First-principles data

Crystal & Symmetry & Method & Bandgap difference (lowest direct − fundamental, DD-r2SCANH) [eV] \\
\hline
BeTa2O6 & P42/mnm & DD-r2SCANH with spin-orbit coupling & 0.00 \\